formula	symmetry	system	theory	remark	smallest ħω of the three localized Br modes in a rigid host lattice [meV]	Br vibrational energy ħω (middle of three modes, frozen host lattice) [meV]	highest of the three localised-mode energies of bromine (frozen host) [meV]
Ti$_{2}$N	P4$_{2}$/mnm	Br at a vacancy trap on the Ti sublattice, Br next to 4 N and 5 Ti	r2SCAN meta-GGA	-	19	24	32
WC	P-6m2	bromine in an interstitial position (Br$_\text{i}$), another low site, Br takes a site of C and pushes that atom out, Br next to 6 W and 9 C, host C displaced off the lattice sites, 0.07 Å from the nearest ideal C site	r2SCAN meta-GGA	-	38	39	41
IrAl	Pm-3m	bromine in an interstitial position (Br$_\text{i}$), another low site, Br next to 2 Al and 4 Ir, 1.57 Å from the nearest ideal Al site	r2SCAN meta-GGA	the real crystal is probably full of vacancies, unlike this ideal one	21	36	42